CsTlTe3 (P2_1/c) by r2SCAN+rVV10 → gravimetric O2 uptake in the first step 0.6 %